Calculated properties

r²SCAN gives Nb5Ru6Sn (Immm, #71) a niobium 4d density of states at the Fermi energy per eV per niobium atom of 0.92, a ruthenium 4d density of states at the Fermi energy per eV per ruthenium atom of 0.70, a tin 5s density of states at the Fermi energy per eV per tin atom of 0.066 and a tin 5p density of states at the Fermi energy per eV per tin atom of 0.34.
r²SCAN gives InPd9V2 (P4/mmm, #123) a vanadium 3d density of states at the Fermi energy per eV per vanadium atom of 1.10, a palladium 4d density of states at the Fermi energy per eV per palladium atom of 0.36, an indium 5s density of states at the Fermi energy per eV per indium atom of 0.059 and an indium 5p density of states at the Fermi energy per eV per indium atom of 0.15.
r²SCAN gives Mn3Pd2Pt3 (Cmmm, #65) a manganese 3d density of states at the Fermi energy per eV per manganese atom of 0.17, a palladium 4d density of states at the Fermi energy per eV per palladium atom of 0.46 and a platinum 5d density of states at the Fermi energy per eV per platinum atom of 0.56.
r²SCAN predicts that IrTiV2 (P42/mmc, #131) has a titanium 3d density of states at the Fermi energy per eV per titanium atom of 0.61, a vanadium 3d density of states at the Fermi energy per eV per vanadium atom of 0.66 and an iridium 5d density of states at the Fermi energy per eV per iridium atom of 0.24.